First-principles data

rock-salt SnTe, Tl incorporated on the Sn sublattice, 1/16 substitution / HSE06 / computed energy of the lowest unoccupied state relative to the highest occupied state 0.000 eV
ordered In0.6Ga0.4N [Imm2], Sb incorporated on the N sublattice (site 3 of 3), 1/15 substitution / r2SCAN+rVV10 / computed energy of the lowest unoccupied state relative to the highest occupied state 0.000 eV
YMoN3 [Ama2], neutral Mo vacancy defect, cell size N_atoms = 30 / PBE0-1/3 / computed energy of the lowest unoccupied state relative to the highest occupied state 2.539 eV / net spin magnetic moment per cell 2 μB / maximum spin magnetic moment on a single atom 0.490 μB
WMoSe3Te [P-3m1], In substituting for W, 16.7% In / r2SCAN+D3(BJ) / computed energy of the lowest unoccupied state relative to the highest occupied state 0.000 eV
hexagonal LiO [P63/mmc], Hf substituting for Li (site 2 of 2), 1 in 16 / CAM-B3LYP / computed energy of the lowest unoccupied state relative to the highest occupied state 4.810 eV / net spin magnetic moment per cell 3 μB / maximum spin magnetic moment on a single atom 0.438 μB
ordered HgS0.5Se0.5 [I-42d], As incorporated on the Se sublattice, 1/10 substitution / r²SCAN / computed energy of the lowest unoccupied state relative to the highest occupied state 0.000 eV
In2Ga5PAs6 [R3m], neutral In vacancy defect (site 2 of 2), cell size N_atoms = 42 / LDA (remark: doubtful: the moment doesn't fit the electron count, so bands are partly filled on this k-mesh) / computed energy of the lowest unoccupied state relative to the highest occupied state 0.000 eV
Mo3S5Se [P3m1], N incorporated on the S sublattice (site 2 of 5), 1/20 substitution / GFN1-xTB (tight binding) (remark: doubtful: it relaxed to a cell whose proportions differ from the given one's by over 8%) / computed energy of the lowest unoccupied state relative to the highest occupied state 0.000 eV
In4Al2NP5 [Pm], Si incorporated on the Al sublattice (site 2 of 2), 1/4 substitution / r²SCAN / computed energy of the lowest unoccupied state relative to the highest occupied state 0.000 eV
GaAl5P5As [P3m1], Ge incorporated on the Al sublattice (site 4 of 5), 1/20 substitution / HSE06 / computed energy of the lowest unoccupied state relative to the highest occupied state 0.000 eV
Y2CdSe4 [I4_1/amd], Bi incorporated on the Se sublattice, 1/16 substitution / PBEsol / computed energy of the lowest unoccupied state relative to the highest occupied state 0.000 eV
BeSb2 [C2/c], Pb incorporated on the Sb sublattice (site 4 of 5), 3.12% Pb-doped / AM05 / computed energy of the lowest unoccupied state relative to the highest occupied state 0.000 eV
ordered Cs0.5K0.5CdSb [P-3m1], neutral Sb-on-Cd antisite, cell size N_atoms = 24 / DD-r2SCANH / computed energy of the lowest unoccupied state relative to the highest occupied state 0.000 eV
α-GeTe [R3m], Cr incorporated on the Ge sublattice, 3.7% Cr-doped / PBEsol / computed energy of the lowest unoccupied state relative to the highest occupied state 0.000 eV
AgF [P63/mmc], neutral F interstitial, 36-atom cell / HSE06 / computed energy of the lowest unoccupied state relative to the highest occupied state 0.000 eV
ordered In0.875Al0.125P0.25Sb0.75 [Pm] / AM05 / computed energy of the lowest unoccupied state relative to the highest occupied state 0.000 eV
PoO2 [Fm-3m], Sb incorporated on the Po sublattice, 1/16 substitution / r2SCAN0 / computed energy of the lowest unoccupied state relative to the highest occupied state 1.938 eV / net spin magnetic moment per cell 1 μB / maximum spin magnetic moment on a single atom 0.261 μB
InGa5P5As [Cm], Sn incorporated on the P sublattice (site 5 of 5), 1/15 substitution / PBEsol / computed energy of the lowest unoccupied state relative to the highest occupied state 0.000 eV
ordered MoS0.5SeTe0.5 [P3m1], neutral S vacancy defect, cell size N_atoms = 24 / r2SCAN+SOC / computed energy of the lowest unoccupied state relative to the highest occupied state 0.000 eV
Fr2NiO2 [I4/mmm], F incorporated on the O sublattice, 1/10 substitution / HSE06 / computed energy of the lowest unoccupied state relative to the highest occupied state 2.508 eV / net spin magnetic moment per cell 9 μB / maximum spin magnetic moment on a single atom 1.410 μB
FeNbO4 [C2/m], F substituting for O (site 2 of 4), 1 in 24 / B3LYP (remark: not the ground state) / computed energy of the lowest unoccupied state relative to the highest occupied state 1.431 eV / net spin magnetic moment per cell 29 μB / maximum spin magnetic moment on a single atom 4.075 μB
NaSnGaF6 [P312], neutral F vacancy defect, cell size N_atoms = 27 / DD-RSH-CAM / computed energy of the lowest unoccupied state relative to the highest occupied state 3.695 eV / net spin magnetic moment per cell 1 μB / maximum spin magnetic moment on a single atom 0.175 μB
Ga7P3As2Sb2 [Cm] / HSE06 / computed energy of the lowest unoccupied state relative to the highest occupied state 0.177 eV
stannite-type Ag2ZnSnS4, Fe incorporated on the Sn sublattice, 1/4 substitution / PBEsol / computed energy of the lowest unoccupied state relative to the highest occupied state 0.000 eV
ordered HgSe0.5Te0.5 [R3m], neutral Se-on-Hg antisite (next to 4 Te), cell size N_atoms = 32 / PBEsol / computed energy of the lowest unoccupied state relative to the highest occupied state 0.000 eV
NaH4O2I [P-1], Se incorporated on the I sublattice, 1/6 substitution / DD-RSH-CAM / computed energy of the lowest unoccupied state relative to the highest occupied state 4.061 eV / net spin magnetic moment per cell 1 μB / maximum spin magnetic moment on a single atom 0.543 μB
Ca2CrTaO6 [C2/m], Ni incorporated on the Cr sublattice, 1/4 substitution / r²SCAN (remark: not the ground state) / computed energy of the lowest unoccupied state relative to the highest occupied state 0.000 eV
BaPdCl4 [Pbcn], Cu substituting for Pd, 1 in 4 / r²SCAN / computed energy of the lowest unoccupied state relative to the highest occupied state 0.938 eV
Na4NpO5 [I4/m], F incorporated on the O sublattice (6-fold site), 1/15 substitution / HSE06 / computed energy of the lowest unoccupied state relative to the highest occupied state 0.987 eV / net spin magnetic moment per cell 4 μB / maximum spin magnetic moment on a single atom 1.717 μB
Ag2GeTe3 [Cc], Ga incorporated on the Ge sublattice, 1/6 substitution / PBEsol / computed energy of the lowest unoccupied state relative to the highest occupied state 0.000 eV
Na3VF6 [P2_1/c] / HISS / computed energy of the lowest unoccupied state relative to the highest occupied state 5.313 eV / maximum spin magnetic moment on a single atom 1.664 μB
rock-salt ZnO, N incorporated on the O sublattice, 25% N-doped / optB88-vdW / computed energy of the lowest unoccupied state relative to the highest occupied state 0.000 eV